First-principles data

crystal	symmetry	experiment	functional	remark	formation energy [eV per atom]
NaSr4B3N6	Im-3m, no. 229	-	DFT-r2SCAN	-	-1.26
Fe8Ir	I4/mmm, no. 139	-	DFT-r2SCAN	-	-0.08
La4RuZn2	C2/m, no. 12	-	PET-OMAD-S (machine-learned potential)	-	-0.35
Ca2Zn7Cu5Ge4	Fmm2, no. 42	-	PET-OMat-S (machine-learned potential)	-	-0.19
CaAsSe3	P1	-	DFT-PBEsol	-	-0.78
ZrS2	P2_1/m, no. 11	ZrS2 (P-3m1): formation enthalpy -135.3 kcal/mol (298 K)	DFT-HSE06	-	-1.72
ordered Ba0.5Ca0.5Rh3Ge2	P6/mmm, no. 191	-	DFT (LDA)	-	-0.70
CsNaPH	P3m1, no. 156	-	DFT-r2SCAN	-	-0.44
LaZn2GaGe	Imm2, no. 44	-	PET-MAD-S 1.6 (machine-learned potential)	-	-0.55
MgSc5Ni6	Immm, no. 71	-	DFT-HSE06	-	-0.46
Ni3CuSn3	Cm	-	TM	doubtful: it includes the strain energy of another functional's geometry	-0.18
ordered HfS1.5Se0.5	P2_1/m, no. 11	-	PET-OMat-S (machine-learned potential)	doubtful: it includes the strain energy of another functional's geometry	-1.52